Formula; System; Functional; Remark; Solute binding energy at the most stable site relative to a substitutional site in bulk Ir, negative if bound [eV]
sigma-5 (310)[001] symmetric tilt grain boundary in fcc Ir with Pd impurity; Γ = 1/0.94 atoms/nm²; RPBE; the same calculation in r2SCAN missed its lab check; -0.59